DFT results

With PBE0-D3(BJ), we obtain for gaseous [Zr(NH2)4]2 a shortest Zr-N distance (centre to ligand) of 2.054 Å, a longest Zr-N distance (centre to ligand) of 2.498 Å, an intrinsic atomic orbital charge on the central Zr of 1.55 e, a Bader charge on the central Zr of 2.54 e and a distance between the two central atoms of 3.244 Å.

Calculations on gaseous Zr(NMe2)3(O2CH) with PBE0-D3(BJ) yield a shortest Zr-N distance (centre to ligand) of 2.027 Å, a longest Zr-N distance (centre to ligand) of 2.039 Å, a shortest Zr-O distance (centre to ligand) of 2.275 Å, a longest Zr-O distance (centre to ligand) of 2.334 Å, an intrinsic atomic orbital charge on the central Zr of 1.44 e and a Bader charge on the central Zr of 2.44 e.